Q: What does rev-vdW-DF2 give for an ordered monolayer of the carboxylic acid C19H38O2 (R-COOH → RCOO* + H*, R = octadecyl, H* on a surface anion) on bare GaN(10-10) (2.43 molecules per nm², 2 per cell) (remark: this kind of calculation missed its lab check; such tilts were far too large)?
A: The average tail tilt angle from the surface normal is 65 °.